DFT results

| Formula | Space group | Case | Theory | Remark | Result |
|---|---|---|---|---|---|
| Ni<sub>4</sub>Ru<sub>5</sub>Nb<sub>3</sub> | Pmmm | - | r2SCAN | - | θ<sub>D</sub> from the mean sound velocity 484.1 K |
| AlAuAg<sub>2</sub> | P4/mmm | - | PBEsol | - | density of states within about 0.2 eV of the Fermi energy 0.288 states/eV per atom; Fermi-surface average of v<sub>F</sub> 9.381 10⁵ m/s; shear modulus (VRH average) 31.47 GPa; polycrystalline Young's modulus (Hill) 87.25 GPa; C11 179.9 GPa; C12 90.15 GPa |
| MoZnPb<sub>2</sub>O<sub>6</sub> | I4/m | - | MACE-MPA-0 (machine-learned potential) | - | volume 13.2 A^3/atom |
| Bi<sub>2</sub>Ag<sub>2</sub>Ca<sub>2</sub>Se<sub>3</sub>S<sub>3</sub> | Pm | - | PBEsol | doubtful | conduction-band effective mass 0.36 m_e |
| PtCo<sub>2</sub>PdGe<sub>2</sub> | P3m1 | - | PET-OMat-S (machine-learned potential) | - | C44 42.44 GPa; Poisson's ratio ν<sub>H</sub> in the Hill approximation 0.379; polycrystalline longitudinal elastic wave velocity v<sub>l</sub> 4.044 km/s; transverse elastic wave velocity in the polycrystal 1.783 km/s; θ<sub>D</sub> from the mean sound velocity 248.4 K |
| HgBr | I4/mmm | - | rev-vdW-DF2 | - | conduction-band effective mass 0.32 m_e |
| C<sub>20</sub>H<sub>10</sub>N<sub>2</sub> | P-1 | at 4 GPa | LDA | - | conduction-band effective mass 2.00 m_e |
| CuIr<sub>2</sub>Hf | P4/mmm | - | LAK | - | calculated energy gap 0.00 eV |